Computed values

Crystal  Theory  Remark  Deepest-site energy with respect to half an O<sub>2</sub> molecule [eV]  ΔE vs a pristine-sheet adatom (deepest site) [eV]
one oxygen atom on free-standing monolayer hexagonal BN with a four-atom pore made by removing one N and its three neighbours  rev-vdW-DF2 on r2SCAN+rVV10 geometries  barely checked against measurements; bonds of the sheet break open  -2.05  -3.18